ωB97X-D3(BJ) predicts that the transition state of the gas-phase ligand exchange Ru(CH3)Cp(CO)2 + Al(CH3)3 → Ru(CH3)2(CO)2 + Al(CH3)2Cp (elementary reaction 1 of 2 in the spin-singlet route) has an abs(ν_imag) of 136 cm-1 and an overall charge on the first reactant's atoms by Hirshfeld (stockholder) partitioning of 0.22 e.